When NiPtFe6 in #123 (+2% biaxial strain parallel to (001), zero out-of-plane strain) is calculated with EAM (force field) (remark: doubtful: it relaxed to a cell whose proportions differ from the given one's by over 8%), the strain energy per atom is 11.59 meV/atom and the average in-plane stress (tensile positive) is 7.697 GPa.
We ran PET-OMat-S (machine-learned potential) on Al2Cu3Co2 in #160 ((0001) in-plane biaxial strain of +1%) and found that its strain energy per atom is 1.832 meV/atom and its average in-plane stress (tensile positive) is 2.331 GPa.
When cubic boron arsenide ((001) in-plane biaxial strain of -0.5%) is calculated with SCAN, the strain energy per atom is 1.460 meV/atom and the average in-plane stress (tensile positive) is -1.640 GPa.
When Cd3Ni4Si3 in #6 ((100) in-plane biaxial strain of +1.6%) is calculated with SevenNet-l3i5 (machine-learned potential), the strain energy per atom is 4.193 meV/atom and the average in-plane stress (tensile positive) is 2.752 GPa.
When tricobalt tetrasulfide in #227 ((001) in-plane biaxial strain of +1%) is calculated with MACE-MPA-0 (machine-learned potential), the strain energy per atom is 1.917 meV/atom and the average in-plane stress (tensile positive) is 2.106 GPa.
When cubic cesium lead tribromide in #221 (-2.4% [111] uniaxial strain) is calculated with r²SCAN, the strain energy per atom is 1.058 meV/atom and the stress along the uniaxial loading direction (positive for tension) is -0.322 GPa.
When Cu4BiAs3S4 in Pm (+1.6% biaxial strain in the (001) plane) is calculated with GGA-PBEsol, the strain energy per atom is 3.417 meV/atom and the average in-plane stress (tensile positive) is 1.749 GPa.
We ran GGA-PBEsol on PbSiS3 in #161 (+1% [0001] uniaxial strain) and found that its strain energy per atom is 0.092 meV/atom and its stress along the uniaxial loading direction (positive for tension) is 0.121 GPa.
We ran Stillinger-Weber (force field) on wurtzite zinc telluride ((0001) in-plane biaxial strain of -0.5%) and found that its strain energy per atom is 0.380 meV/atom and its average in-plane stress (tensile positive) is -0.429 GPa.
When tetragonal sodium niobium oxide in #127 ((110) in-plane biaxial strain of -1%) is calculated with CHGNet 0.3.0 (machine-learned potential), the strain energy per atom is 3.071 meV/atom and the average in-plane stress (tensile positive) is -3.911 GPa.
We ran PBE+D3 on Al2GaIn2Sb5 in #160 (-0.5% [1-100] uniaxial strain) and found that its strain energy per atom is 0.015 meV/atom and its stress along the uniaxial loading direction (positive for tension) is -0.296 GPa.
We ran GGA-PBEsol on SnTiSr2O6 in #87 (+1.6% [001] uniaxial strain) and found that its strain energy per atom is 2.280 meV/atom and its stress along the uniaxial loading direction (positive for tension) is 3.730 GPa.
We ran SevenNet-l3i5 (machine-learned potential) on GaAlNd2O6 in #148 ((0001) in-plane biaxial strain of +3%) and found that its strain energy per atom is 24.80 meV/atom and its average in-plane stress (tensile positive) is 11.27 GPa.
We ran PET-MAD-S 1.6 (machine-learned potential) on K3W4O12 in Im-3m (+2% uniaxial strain along [001], other dimensions held) and found that its strain energy per atom is 5.961 meV/atom and its stress along the uniaxial loading direction (positive for tension) is 7.467 GPa.
We ran GGA-PBEsol on ZnMgSiO4 in #74 (-2.4% [010] uniaxial strain) and found that its strain energy per atom is 4.607 meV/atom and its stress along the uniaxial loading direction (positive for tension) is -6.306 GPa.
When Zn5S2Se2Te in #160 ((10-10) in-plane biaxial strain of +1.6%) is calculated with PET-MAD-S 1.6 (machine-learned potential), the strain energy per atom is 4.154 meV/atom and the average in-plane stress (tensile positive) is 1.813 GPa.